DFT results

Compound  Space group  Case  Method  Remark  Result  measured
W3VCN  Imm2  -1.5% biaxial strain in the (010) plane  r2SCAN  -  longest C bond length in the first coordination shell 2.143 Å; relative change in the (010) interplanar spacing 0.639 %  -
Sr2TeCl2  P-3m1  -  WC  -  Voigt–Reuss–Hill shear modulus 17.24 GPa; VRH Young's modulus 44.73 GPa; second-order elastic constant C11 55.95 GPa; second-order elastic constant C12 27.05 GPa; second-order elastic constant C13 28.78 GPa  -
AuIn2  Fm-3m  +1.5% strain along the [110] axis, no transverse cell relaxation  optB88-vdW  -  calculated bandgap energy 0.00 eV  unstrained AuIn2 (Fm-3m): band gap = 0 eV (a metal, no gap)
Sc3Au2Zn  P4/mmm  -  HSE06  without LO-TO splitting  highest optical phonon frequency at Γ 236 cm⁻¹  -
Sc2InN3  I4/mmm  +2.25% (001) biaxial strain, out-of-plane dimension fixed  PBEsol  -  ΔE vs. the undeformed cell 15.84 meV/atom; mean in-plane stress σ∥ (positive = tensile) 9.383 GPa  -
Mn2CoAl3  P4/mmm  -  PBEsol  -  magnetic moment 0.75 μ_B/atom  -
Mg4SnSiO8  I-4  -  rigid-ion Morse (force field)  without LO-TO splitting  highest optical phonon frequency at Γ 839 cm⁻¹  -
ScNaTe2  P-42_1m  -  AM05  -  lowest Γ-point phonon frequency excluding acoustic modes (imaginary reported as negative) -66.38 cm⁻¹  -
Ba4SrTe5  R-3m  +3.6% [0001] uniaxial strain  HSE06  -  lowest Γ-point phonon frequency excluding acoustic modes (imaginary reported as negative) 32.87 cm⁻¹  -
PdAgZn2  Fm-3m  -  r2SCAN  -  electron-phonon mass enhancement parameter λ 0.369; electron mean free path λ (300 K) 13.41 nm  -
Al3PSb2  P3m1  -  PET-OMat-S+D3(BJ) (machine-learned potential)  -  cell volume per atom 26.0 Å^3/atom  -
calcite CaCO3  R-3c  +2.25% biaxial strain in the (10-10) plane, other dimensions held  evGW0@r2SCAN  -  calculated bandgap energy 8.17 eV  -
Ag2HgSnS4  I-42m  -  HSE06  -  calculated bandgap energy 1.01 eV  Ag2HgSnS4 (wurtzite-stannite, Pmn21): band gap = 1.32 eV
B19 VPt  -  +0.8% [010] uniaxial strain  PBEsol  -  lowest Γ-point phonon frequency excluding acoustic modes (imaginary reported as negative) 93.96 cm⁻¹  -
FeAlGa  Fdd2  -  SevenNet-0 (machine-learned potential)  -  cell volume per atom 13.0 Å^3/atom  -
TiNbWAl  P4mm  -  PET-MAD-S 1.6 (machine-learned potential)  -  Voigt–Reuss–Hill shear modulus 64.99 GPa; VRH Young's modulus 170.0 GPa; second-order elastic constant C11 221.3 GPa; second-order elastic constant C12 114.1 GPa; second-order elastic constant C13 112.8 GPa; second-order elastic constant C33 206.3 GPa  -
CaTiCu2Ge  I-4m2  -  PET-OMat-S (machine-learned potential)  -  formation enthalpy -0.23 eV per atom  -
Zn4S3Te  R3m  -  PET-OMAD-S (machine-learned potential)  -  formation enthalpy -0.67 eV per atom  -
FeAl2Si  P6_3/mmc  -  RPA@r2SCAN  -  formation enthalpy -0.28 eV per atom  -
Pt2Ni2CuRu3  Fmmm  -  r2SCAN  -  calculated bandgap energy 0.00 eV  -
PdAuCu  I4mm  -  SevenNet-l3i5 (machine-learned potential)  -  second-order elastic constant C44 72.28 GPa; ν_VRH 0.388; speed of sound (longitudinal, polycrystalline) 3.799 km s⁻¹; transverse wave speed cT in a polycrystalline solid 1.627 km s⁻¹; θD from elastic constants 221.8 K  -
SrNbOsGa  F-43m  -  r2SCAN  -  formation enthalpy 0.26 eV per atom  -
HgGaAlSe4  I-4  -  PBEsol  -  cell volume per atom 25.3 Å^3/atom  -
Pd2CuSn  I4/mmm  -1.5% isotropic strain within the (010) plane  r2SCAN  -  electronic density of states near the Fermi level (within about 0.2 eV) 0.385 states/eV per atom; avg. Fermi velocity vF 8.163 10⁵ m/s; ΔE vs. the undeformed cell 1.798 meV/atom; mean in-plane stress σ∥ (positive = tensile) -1.352 GPa  -